Calculations on Mg4AgSn intermetallic (C2/c, No. 15) with r2SCAN yield a CIELAB lightness L* of 90, a CIELAB a* of 0.00, a colour coordinate b* of -1 and a C*ab of 1.